{"formula": "chalcopyrite CuGaSe2", "case": "H_i defect", "xc": "r2SCAN with HSE06 band edges", "transition level (1+/1-) above E_v [eV]": 0.94, "transition level (1+/1-) below E_c [eV]": 0.41}
{"formula": "BeZnGe2As4", "sg": "I-42m", "case": "O_As defect", "xc": "r2SCAN with HSE06 band edges", "remark": "further charges may be stable", "acceptor ionization energy (0/1-) [eV]": 0.21, "acceptor level (0/1-) below E_c [eV]": 0.26}
{"formula": "ZnBe3Te4", "sg": "P-43m", "case": "Zn_Te defect", "xc": "r2SCAN with HSE06 band edges", "double donor level (2+/1+) above E_v [eV]": 0.46, "double donor level (2+/1+) below E_c [eV]": 2.26, "donor level (1+/0) above E_v [eV]": 1.17, "donor ionization energy (1+/0) [eV]": 1.55, "acceptor ionization energy (0/1-) [eV]": 1.47, "acceptor level (0/1-) below E_c [eV]": 1.24}
{"formula": "SrLaAgSe2S", "sg": "Cmcm", "case": "F on Se's site", "xc": "r2SCAN+rVV10 with HSE06 band edges", "remark": "further charges may be stable", "transition level (1+/1-) above E_v [eV]": 1.98, "transition level (1+/1-) below E_c [eV]": 0.33}
{"formula": "monoclinic HfO2", "sg": "P21/c", "case": "Au_i defect", "xc": "DD-RSH-CAM", "remark": "further charges may be stable", "triple donor level (3+/2+) above E_v [eV]": 2.63, "triple donor level (3+/2+) below E_c [eV]": 4.23, "double donor level (2+/1+) above E_v [eV]": 2.79, "double donor level (2+/1+) below E_c [eV]": 4.08, "transition level (1+/1-) above E_v [eV]": 4.62, "transition level (1+/1-) below E_c [eV]": 2.25}
{"formula": "Ba2MgSi2O7", "sg": "P-421m", "case": "O vacancy, site 4e at 0.36 0.86 0.75", "xc": "r2SCAN with HSE06 band edges", "remark": "further charges may be stable; From another starting structure this defect rearranged the whole cell, so a lower form exists, its energies are upper limits, and its levels may be wrong", "donor level (1+/0) above E_v [eV]": 3.14, "donor ionization energy (1+/0) [eV]": 3.13}
{"formula": "SnS2", "sg": "Fd-3m", "case": "S_Sn defect", "xc": "DFT-HSE06", "remark": "further charges may be stable", "donor level (1+/0) above E_v [eV]": 0.70, "donor ionization energy (1+/0) [eV]": 1.37}
{"formula": "Li2SrGeS4", "sg": "I-42m", "case": "Ge_Li defect", "xc": "r2SCAN with HSE06 band edges", "remark": "further charges may be stable", "transition level (3+/1+) above E_v [eV]": 0.44, "transition level (3+/1+) below E_c [eV]": 2.80, "donor level (1+/0) above E_v [eV]": 2.53, "donor ionization energy (1+/0) [eV]": 0.71, "acceptor ionization energy (0/1-) [eV]": 3.12, "acceptor level (0/1-) below E_c [eV]": 0.12}
{"formula": "anatase (TiO2)", "case": "V_Ti–Nb_Ti complex", "xc": "DFT-r2SCAN", "remark": "the host may rearrange around Nb_Ti–v_Ti(+1)", "transition level (1+/3-) above E_v [eV]": 1.02}
{"formula": "antimonselite (Sb2Se3)", "case": "V_Se defect, Wyck. 4c, x/a = 0.21, y/b = 0.25, z/c = 0.31", "xc": "r2SCAN+rVV10 with HSE06 band edges", "remark": "further charges may be stable", "transition level (2+/0) above E_v [eV]": 0.90, "transition level (2+/0) below E_c [eV]": 0.50}
{"formula": "alpha-quartz SiO2", "case": "F_i–B_Si complex", "xc": "DFT-r2SCAN", "remark": "B_Si–F_i(-2) is lower with its parts further apart; B_Si–F_i can rearrange into a lower defect", "double acceptor level (1-/2-) above E_v [eV]": 3.43}
{"formula": "ZnBeSe2", "sg": "I-42d", "case": "V_Se defect", "xc": "DFT-HSE06", "remark": "further charges may be stable", "transition level (2+/0) above E_v [eV]": 1.41, "transition level (2+/0) below E_c [eV]": 2.20, "transition level (0/2-) above E_v [eV]": 3.05, "transition level (0/2-) below E_c [eV]": 0.56}